Simulation summary

HfO2 (hafnium oxide) (Pca21, orthorhombic), hydrogen–tantalum defect pair (H_i–Ta_Hf), charge -1, spin 1/2, about C1 symmetry, nucleus: Ta with 1 H at 1.82 Å and 7 O at 2.02 to 2.73 Å, part of the defect and with the most spin; HSE06 (remark: transition-metal guests' couplings missed their lab check; much of the isotropic part may be the PAW potential's error; the PAW potential made test molecules' isotropic parts too large; the electron may be partly the host's own; the orbital term is left out, and may be large; the isotropic part lacks core polarization; in a test radical the isotropic part was over 25% off the all-electron value); isotropic ¹⁸¹Ta hyperfine coupling a -343 MHz